Computed values

crystal	symmetry	system	method	remark	result
In2Ge2Ga2Te3Se3	Amm2	-	r²SCAN	-	cell volume per atom 26 Å³/atom
Li3H3I2ClBr3	Cm	-	HSE06	doubtful: it includes the strain energy of another functional's geometry	energy of mixing ΔE_mix (reference states: LiHClBr and LiHIBr, both in space group Cm) 2.345 meV per atom
LiCa2AsO	P4/mmm	-	MACE-MPA-0 (machine-learned potential)	-	cell volume per atom 18 Å³/atom
Cd4SeTe3	Pm	-1.5% biaxial strain in the (001) plane	HSE06	-	wavenumber of the lowest-lying optical phonon at the Brillouin zone centre (negative if imaginary) 28.76 cm^-1